* amorphous HfO2 surface with an OH density of 6.7 nm⁻², HfCl4 adsorbed on a full inhibitor layer of CF3COOH (bound by CF3COOH + OH* → C2O2F3* + H2O; 4.2 per nm²), 1.19 nm² cell: rev-vdW-DF2//r2SCAN+rVV10 (remark: not checked against measurements; one patch of a glass that a learned potential made) molecular adsorption energy (negative if bound) -0.38 eV
* TiN(111), with a full layer of O in the places of the next N, and H on one O in three, carrying the product of O-H* + WCl5 → O-WCl4* + HCl, reaction WCl4* + H2 → WHCl3* + HCl, 0.93 nm² cell, gas at 10 Pa: transition-state theory on r2SCAN+rVV10 (remark: not checked against measurements; a lower path may exist; the precursor's own reaction is doubtful) Arrhenius activation energy of the reaction from the adsorbed state at 250 °C 0.94 eV, log10 of the frequency factor for reaction of the adsorbed molecule in s⁻¹ at 250 °C 12.9, decadic logarithm of the rate coefficient in s⁻¹ for reaction out of the adsorbed state at 250 °C 3.8, log10 of the backward rate constant (s⁻¹) at 250 °C 12.5, log10 of the reaction probability per surface collision at 250 °C -12.0